Formula; System; Method; Remark; Closest-contact distance between adsorbate Sn and surface H atoms not bonded to each other [Å]; Largest change in tin-nitrogen bond length on adsorption [Å]
Sn(NMe2)4 adsorbed on α-cristobalite SiO2(101) with 4.9 Si-CH3 per nm²; coverage 0.61 per nm², intact; r2SCAN+rVV10; at best metastable, as a reacted form is lower in r2SCAN+rVV10; 3.14; 0.019